DFT results

transition-state theory on rev-vdW-DF2//r2SCAN+rVV10 (no better than guessing on published processes) run on bare W(110) versus amorphous Si3N4 with 4.3 NH2 and 4.3 NH per nm², initial uptake of MoCl5 after the inhibitor thiophene (100 Pa; a layer with a one-molecule gap in each cell wherever it stays), precursor at 10 Pa (remark: this method missed its lab check on sticking probabilities; first steps on ideal surfaces, not a film's selectivity; one patch of a glass that a learned potential made; the limits are for a further step that takes 1 s or no time; the slab has a lower form; this approach missed its lab check on selectivity; uptake on Si3N4 may be too high; uptake on W(110) may be too high) finished: lower limit of log10 of the uptake-rate ratio W(110)/Si3N4 at 550 °C = 0.4, upper bound of log_10(r_W(110)/r_Si3N4), r = uptake rate, at 550 °C = 1.4